Computed values

formula, space group, case, functional, mean nearest-neighbor separation [angstrom], slab thickness between the outermost nuclei [angstrom], minimum interatomic distance [angstrom]
hexagonal AgPt (11-20), "P-6m2, #187", 8.4 Å slab, DFT-PBE, 2.709, 7.282, 2.603